Task: estimate the LAK on r²SCAN geometries result for a Ga atom (bonded to 4 O; 2.72 Å from the defect) at an O vacancy (charge +2; the missing O was bonded to 3 Ga; nearest metals Ga at 1.7 Å, Ga at 2.1 Å, Ga at 2.7 Å, Ga at 2.7 Å and In at 3.3 Å) in amorphous InGaZnO4 cooled from the melt at 3 K/ps (remark: such values missed their lab check; a learned potential made the glass; includes a lasting rearrangement of the glass).
Answer: gallium-71 quadrupolar coupling C_Q -11.0 MHz

Task: estimate the r²SCAN result for a Ga atom (bonded to 4 O; 2.31 Å from the defect) at an O vacancy (charge +2; the missing O was bonded to 3 Ga; nearest metals Ga at 2.3 Å, Ga at 2.3 Å, Ga at 2.6 Å, Ga at 2.8 Å and Ga at 3.5 Å) in amorphous oxide of Ga and Zn in the atomic ratio 5:1 (remark: such values missed their lab check; a learned potential made the glass).
Answer: gallium-71 quadrupolar coupling C_Q -30.7 MHz and electric field gradient asymmetry parameter 0.84

Q: What does r²SCAN give for a Ga atom (bonded to 4 O; 3.99 Å from the defect) at interstitial H (charge +1; as a hydroxyl; nearest metals Ga at 2.3 Å, Ga at 2.3 Å, Ga at 2.8 Å, Ga at 2.8 Å and Ga at 3.2 Å) in non-crystalline Ga2O3 (remark: such values missed their lab check; a learned potential made the glass)?
A: The gallium-71 quadrupolar coupling C_Q is 15.5 MHz and the electric field gradient asymmetry parameter is 0.31.

Task: estimate the HSE06 on r²SCAN geometries result for a Ga atom (bonded to 5 O; to 4 O without the defect; 3.84 Å from the defect) at an O vacancy (charge +2; the missing O was bonded to 3 Ga; nearest metals Ga at 1.8 Å, Ga at 2.1 Å, Ga at 2.3 Å, In at 2.8 Å and Ga at 3.3 Å) in amorphous In-Ga-Zn oxide (In:Ga:Zn = 1:4:1) (remark: such values missed their lab check; a learned potential made the glass; includes a lasting rearrangement of the glass).
Answer: gallium-71 quadrupolar coupling C_Q 20.0 MHz

Q: What does r²SCAN give for a Ga atom (bonded to 4 O; 3.89 Å from the defect) at an O vacancy holding one H (charge +1; as H on metal; the missing O was bonded to 3 Ga; nearest metals Ga at 1.7 Å, Ga at 2.0 Å, Ga at 2.2 Å, Ga at 3.5 Å and Ga at 3.5 Å) in non-crystalline In–Ga–Zn oxide with [In]:[Ga]:[Zn] = 1:3:2 (remark: such values missed their lab check; a learned potential made the glass)?
A: The gallium-71 quadrupolar coupling C_Q is 32.8 MHz and the electric field gradient asymmetry parameter is 0.14.

Q: What does r²SCAN give for a Ga atom (bonded to 5 O; 3.76 Å from the defect) at interstitial H (charge -1; as H on metal; nearest metals Ga at 1.6 Å, Ga at 2.6 Å, Ga at 3.1 Å, Ga at 3.2 Å and Ga at 3.3 Å) in amorphous oxide of In and Ga in the atomic ratio 1:5 (remark: such values missed their lab check; a learned potential made the glass; usually not the lowest form at this charge)?
A: The gallium-71 quadrupolar coupling C_Q is 18.2 MHz and the electric field gradient asymmetry parameter is 0.80.

Task: estimate the r²SCAN result for a Ga atom (bonded to 4 O at 1.78 to 1.94 Å) in non-crystalline In–Ga–Zn oxide with [In]:[Ga]:[Zn] = 1:2:1 (sample 1, generated by quenching, no defect introduced) (remark: such values missed their lab check; a learned potential made the glass).
Answer: gallium-71 quadrupolar coupling C_Q 22.6 MHz and electric field gradient asymmetry parameter 0.57

Q: What does HSE06 on r²SCAN geometries give for a Ga atom (bonded to 4 O; 2.85 Å from the defect) at interstitial H (charge +1; as a hydroxyl; nearest metals Ga at 2.3 Å, Zn at 2.6 Å, Ga at 2.9 Å, In at 3.1 Å and Ga at 3.2 Å) in non-crystalline In–Ga–Zn oxide with [In]:[Ga]:[Zn] = 2:2:1 (remark: such values missed their lab check; a learned potential made the glass; includes a lasting rearrangement of the glass)?
A: The gallium-71 quadrupolar coupling C_Q is -19.6 MHz.

Task: estimate the LAK on r²SCAN geometries result for a Ga atom (bonded to 4 O; 2.60 Å from the defect) at interstitial H (charge -1; as a hydroxyl; nearest metals Ga at 2.3 Å, Zn at 2.5 Å, Ga at 2.6 Å, In at 2.8 Å and In at 2.8 Å) in amorphous In-Ga-Zn oxide (In:Ga:Zn = 3:2:1) (remark: such values missed their lab check; a learned potential made the glass; metals trap two of the electrons, and in HSE06 such forms are almost never as stable as charge +1; includes a lasting rearrangement of the glass).
Answer: gallium-71 quadrupolar coupling C_Q -20.4 MHz

Q: What does HSE06 on r²SCAN geometries give for a Ga atom (bonded to 4 O; 3.85 Å from the defect) at an O vacancy (charge 0; the missing O was bonded to 3 Ga; nearest metals Ga at 1.5 Å, Ga at 1.7 Å, Ga at 2.7 Å, Zn at 3.1 Å and Zn at 3.2 Å) in amorphous oxide of Ga and Zn in the atomic ratio 1:1 (remark: such values missed their lab check; a learned potential made the glass; the sign means little, as η is near 1)?
A: The gallium-71 quadrupolar coupling C_Q is 15.6 MHz.

Q: What does LAK on r²SCAN geometries give for a Ga atom (bonded to 4 O; 2.59 Å from the defect) at an O vacancy (charge 0; the missing O was bonded to 2 In and 1 Ga; nearest metals In at 2.0 Å, In at 2.4 Å, Ga at 2.6 Å, Zn at 3.1 Å and In at 3.8 Å) in non-crystalline In–Ga–Zn oxide with [In]:[Ga]:[Zn] = 1:1:2 (remark: such values missed their lab check; a learned potential made the glass)?
A: The gallium-71 quadrupolar coupling C_Q is 27.9 MHz.

Task: estimate the HSE06 on r²SCAN geometries result for a Ga atom (bonded to 5 O at 1.86 to 1.99 Å) in amorphous oxide of In and Ga in the atomic ratio 3:1 (sample 4, generated by quenching, no defect introduced) (remark: such values missed their lab check; a learned potential made the glass).
Answer: gallium-71 quadrupolar coupling C_Q 16.6 MHz

Task: estimate the r²SCAN result for a Ga atom (bonded to 4 O; 2.31 Å from the defect) at interstitial H (charge -1; as a hydroxyl; nearest metals Ga at 2.3 Å, In at 2.5 Å, In at 2.8 Å, In at 3.1 Å and In at 3.4 Å) in amorphous oxide of In and Ga in the atomic ratio 1:1 (remark: such values missed their lab check; a learned potential made the glass; metals trap two of the electrons, and in HSE06 such forms are almost never as stable as charge +1; includes a lasting rearrangement of the glass).
Answer: gallium-71 quadrupolar coupling C_Q 13.4 MHz and electric field gradient asymmetry parameter 0.87

Task: estimate the HSE06 on r²SCAN geometries result for a Ga atom (bonded to 4 O at 1.79 to 1.89 Å) in non-crystalline In–Ga–Zn oxide with [In]:[Ga]:[Zn] = 2:1:1 (sample 5, generated by quenching, no defect introduced) (remark: such values missed their lab check; a learned potential made the glass; the sign means little, as η is near 1).
Answer: gallium-71 quadrupolar coupling C_Q 14.3 MHz

Task: estimate the LAK on r²SCAN geometries result for a Ga atom (bonded to 4 O at 1.83 to 1.94 Å) in amorphous oxide of In and Ga in the atomic ratio 2:1 (sample 1, generated by quenching, no defect introduced) (remark: such values missed their lab check; a learned potential made the glass).
Answer: gallium-71 quadrupolar coupling C_Q 19.4 MHz

Task: estimate the r²SCAN result for a Ga atom (bonded to 4 O; 3.71 Å from the defect) at an O vacancy holding two H (charge 0; as two H on metals; the missing O was bonded to 1 Ga and 3 Zn; nearest metals Ga at 1.9 Å, Zn at 2.0 Å, Zn at 2.0 Å, Zn at 2.3 Å and Ga at 3.4 Å) in non-crystalline In–Ga–Zn oxide with [In]:[Ga]:[Zn] = 1:3:6 (remark: such values missed their lab check; a learned potential made the glass).
Answer: gallium-71 quadrupolar coupling C_Q 24.1 MHz and electric field gradient asymmetry parameter 0.36